DFT results

crystal; space group; system; functional; result
Rh2O3(II)-type In₂O₃; -; +2.4% shear, axes [001] and [010]; DFT-r2SCAN; "⟨d_NN⟩ 2.142 angstrom; shortest O–neighbor distance in the first coordination shell 2.129 angstrom; longest O–X distance (X = first-shell neighbor) 2.309 angstrom"
Rb₂TeCl₄Br₂; I4/mmm; +1.6% uniaxial strain parallel to [110]; DFT-PBEsol; electron band mass 0.47 m₀
Ti₆Nb₃FeRu₂; Cmmm; -4.5% uniaxial strain parallel to [100]; DFT-r2SCAN; V/N 15.6 Å³/atom
CH₃N₃O₂Se; P-1; at a pressure of 2 GPa; DSH; computed smallest valence-to-conduction band gap at the same k-point 7.010 eV